DFT results

Within rev-vdW-DF2, the surface reaction HCHO_ads → CH2_ads + O_ads on Mo(110) with 8.9 × 10¹⁴ cm⁻² of preadsorbed Cl (slab area 1.12 × 10⁻¹⁴ cm² per cell) (remark: this method missed its lab check on clean surfaces' barriers; the layer rearranges into a higher form than its reference, and a lower one may exist) is found to have an activation barrier from the adsorbed reactant of 0.52 eV, a reverse activation barrier from the separately adsorbed products of 1.91 eV and an energy of the transition state less that on the clean surface, both relative to the gas of 1.82 eV.
Within HSE06, Pd substituting for Y (Pd_{Y}) in YAl3N4 (space group Cm) (alloy with ordered site occupancies) is found to have a distance from the Pd atom to its nearest neighbour, N (charge -1) of 2.11 Å, a displacement of the Pd atom from the lattice site (charge -1) of 0.11 Å, a distance from the Pd atom to its nearest neighbour, N (charge -2) of 2.08 Å, a displacement of the Pd atom from the lattice site (charge -2) of 0.50 Å, a distance from the Pd atom to its nearest neighbour, N (charge -3) of 2.08 Å and a displacement of the Pd atom from the lattice site (charge -3) of 0.67 Å.
Within TASK on r²SCAN geometries, Cl-doped ZnTe (F-43m, 2.8×10²⁰ cm⁻³, 1.56% of Te sites substituted) (neutral dopants in a periodic supercell, lattice constants fixed at the undoped r2SCAN+rVV10 values, without SOC) (remark: not checked against measurements) is found to have a band velocity relative to the undoped band's (corrected for the array's band folding, at the Fermi surface) of 0.98, a spectral weight kept by the unfolded band (at the Fermi surface) of 96 %, a share of the band on Cl (at the Fermi surface) of 1.1 % and a share of the band on the replaced atom before doping (at the Fermi surface) of 0.7 %.
Within HSE06, Si on B's site next to a vacancy of N in BN (space group F-43m) (charge 0, spin 1, about C3v symmetry, nucleus: N with 4 B at 1.54 to 1.57 Å, 2.8 Å from the atom with the most spin, mean of 6 alike) (remark: the sign means little, as η is near 1) is found to have a quadrupole coupling eQVzz/h of ¹⁴N of 0.21 MHz and a field-gradient asymmetry η of 1.
The reaction S-S + HBr → S-Br + H-S of one molecule with one S-S bond in a-GeS2 (at one 2.06 Å bond picked as typical, with the attacked S bonded to 1 S and 1 Ge, and the leaving S to 1 S and 1 Ge at an angle of 94° to the bond, at the transition state) was studied in r²SCAN+rVV10 (remark: a learned potential made the glass), where its Bader charge of the attacked S equals -0.12 e, its Bader charge of the leaving S equals -0.01 e, its Bader charge of the molecule's Br equals -0.52 e and its Bader charge of the transferred H equals 0.07 e.
a shorted capacitor of polar (Pca21) Hf0.5Zr0.5O2 (001) between Ti-ended TiN(111) electrodes (8 cation planes thick, ordered alloy, rock-salt TiN strained to fit the film, abrupt single-domain model, polarization counted from cubic fluorite, with Pt in place of the metal of the electrode's first plane at its top interface, polarized toward the top interface) was studied in PBEsol on r²SCAN+rVV10 geometries (remark: not checked against measurements; an electrode reconstructed; the reference film became distorted at an interface), where its shift of the top interface's electron barrier from the unmodified interface's equals 2.19 eV.
The band of the bend of OH bonded to two Zn (mixed with the Mo-O stretch of O bonded to Ga and Mo; one mode per cell) at the reacting site before the step O-H* + O-MoO2Cl* → (O)2MoO2* + HCl (earlier: MoO2Cl2 binds at O-H and loses Cl as HCl) on a-InGaZnO4 (6.9 OH/nm²) (computational cell 1.2 nm² in area) was studied in rev-vdW-DF2 (remark: such values missed their lab check in r2SCAN+rVV10; one small patch, and a learned potential made the glass), where its harmonic wavenumber equals 788 cm-1.
Within rev-vdW-DF2, the band of the Si-H stretch of SiH bonded to Ge and two Si (one mode per cell) at the reacting site after the step BH3(g) → BH2* + H* (at two bonded surface atoms (bare Ge and bare Ge)) on Si(110) with adsorbed H covering the rest of the surface (computational cell 1.3 nm² in area) (remark: the product may have lower forms) is found to have a mean length of the stretching bonds of 1.507 Å.